Sr2SnO4 (P42/ncm), P substituting for Sn, 1 in 4 by GGA-PBEsol (remark: doubtful: two programs disagree under PBEsol) → substitution energy E_sub 0.73 eV
Co2ZrHf3 (No. 26), (110) surface, 7.6 Å film by PET-OMat-S (machine-learned potential) → surface energy σ 1.83 J/m²
KCuTe (P63/mmc), (11-20) surface, 6.6 Å film by HSE → calculated minimum vertical band gap 2.604 eV
Al3GaP2Sb2 (No. 8) by TM → harmonic average of the effective mass of holes over crystal directions 0.211 m_0
PdCo2La6 (No. 162), (11-20) surface, 7.0 Å film by r²SCAN → N(E) within ~0.2 eV of E_F 1.049 states/eV per atom
CaP4 (No. 14), (010) surface, 7.7 Å film by HSE → calculated VBM–CBM gap 1.39 eV
IrSrGe3 (No. 107), (100) surface, 13.3 Å film by r²SCAN → mean nearest-neighbour distance 2.600 Å, slab thickness d between the centres of the outermost atoms 11.36 Å, separation of the closest pair of atoms 2.405 Å
NiCr3NbTa (No. 10) by GGA-PBEsol → volume 13.2 Å3/atom
Hg10SSeTe8 (No. 1), substitutional antimony on the tellurium site (site 7 of 8), 1 in 16 by r2SCAN+D4 (remark: doubtful: the moment doesn't fit the electron count, so bands are partly filled on this k-mesh) → total magnetization of the cell 0.614 μB, maximum spin magnetic moment on a single atom 0.099 μB
SnCa2Se4 (No. 55), (010) surface, 5.8 Å film by r²SCAN → ionization potential (IP) 5.36 eV
CaPt4Al6 (P-6m2), neutral Pt-on-Ca antisite, 66-atom cell by GGA-PBEsol → N(E) within ~0.4 eV of E_F 0.391 states/eV per atom
Sn3HgSbP (No. 11), (010) surface, 7.9 Å film by GGA-PBEsol → work function φ 4.32 eV